First-principles data

[RPA@r2SCAN] MgLaInSiO6 in I-4 (remark: doubtful: the cell and its end members may not have kept one structure): mixing energy relative to MgLa₂SiO₆ and MgIn₂SiO₆ in the I4/m structure = 11.56 meV atom⁻¹